DFT-PBEsol run on Mg6S4SeTe (space group P3m1, trigonal) finished: mass per unit volume = 2.691 g/cc, mean NN distance = 2.482 Å, length of lattice vector a = 4.124 Å, c-axis lattice parameter = 20.14 Å, average distance from the Mg site to its 4 nearest neighbors = 2.528 Å
DFT-PBEsol run on Sn2TiO6 (space group C2, monoclinic) finished: mass per unit volume = 5.481 g/cc, mean NN distance = 1.920 Å, length of lattice vector a = 10.08 Å, b-axis lattice constant = 4.022 Å, c-axis lattice parameter = 6.147 Å, cell angle beta (conventional cell) = 112.0 degrees
DFT-PBEsol run on Sr2TiHfO6 (space group P4/mmm) finished: mass per unit volume = 6.437 g/cc, mean NN distance = 2.130 Å, length of lattice vector a = 4.015 Å, c-axis lattice parameter = 7.962 Å, average distance from the Hf site to its 6 nearest neighbors = 2.028 Å
DFT-PBEsol run on NiHfSi4 (space group R-3m, rhombohedral) finished: mass per unit volume = 6.347 g/cc, mean NN distance = 2.369 Å, length of lattice vector a = 3.670 Å, c-axis lattice parameter = 23.52 Å, average distance from the Hf site to its 8 nearest neighbors = 2.734 Å
DFT-PBE run on Sc2GaN3 (space group P3m1, trigonal) finished: mass per unit volume = 4.099 g/cc, mean NN distance = 2.038 Å, length of lattice vector a = 3.459 Å, c-axis lattice parameter = 15.76 Å, average distance from the Sc site to its 4 nearest neighbors = 2.091 Å
DFT-PBE run on AgAlMn2O6 (space group P4/mmm) finished: mass per unit volume = 5.455 g/cc, mean NN distance = 1.994 Å, length of lattice vector a = 3.742 Å, c-axis lattice parameter = 7.407 Å, average distance from the Mn site to its 6 nearest neighbors = 1.889 Å
DFT-PBE run on KSbV2O8 (space group R-3) finished: mass per unit volume = 3.325 g/cc, mean NN distance = 1.852 Å, length of lattice vector a = 5.257 Å, c-axis lattice parameter = 24.46 Å, average distance from the V site to its 4 nearest neighbors = 1.730 Å
DFT (r2SCAN) run on antiperovskite PbCa3O (space group Pm-3m, cubic), +2% uniaxial strain along [110] finished: mass per unit volume = 4.943 g/cc, mean NN distance = 2.627 Å, shortest O–neighbor distance in the first coordination shell = 2.413 Å, maximum distance from O to its first-shell neighbors = 2.445 Å, mean lateral strain ε_lat = -0.303 %